Simulation summary

RbSbO₃ [R-3] | r2SCAN+rVV10 | magnetic moment per atom 0.00 μB/atom
Ca₂AsN₃ [C2/m] | HSE06 | computed minimum direct band gap 1.62 eV